Crystal & Space group & Case & Theory & Remark & Result \\
\hline
tetragonal diplatinum silicide & I4/mmm & - & DFT-LDA & - & density of states N(E) averaged over approximately E$_F$ ± 0.2 eV 0.249 states/eV per atom; ⟨v$_F$⟩ 10.60 10⁵ m/s \\
orthorhombic intermetallic TaNb$_3$Al$_{12}$ & Pmmm & germanium substitutional on aluminum ($\mathrm{Ge_{Al}}$) (site 6 of 6), 8.33% Ge-doped & DFT (PBE) & - & density of states N(E) averaged over approximately E$_F$ ± 0.4 eV 0.248 states/eV per atom \\
wurtzite boron nitride & - & neutral hydrogen interstitial ($\mathrm{H_{i}}$), biaxially strained by +2.4% in the (0001) plane, cell of 48 atoms & DFT (PBE) & - & net μ$_{spin}$ per cell 1 Bohr magnetons \\
ceria (CeO$_2$) & Fm$\bar{3}$m & neutral cerium vacancy defect ($\mathrm{Vac_{Ce}}$), 24-atom supercell, Ce-rich conditions & SCAN & doubtful: it includes the strain energy of another functional's geometry & defect formation enthalpy ΔH$_f$ 18.3 eV \\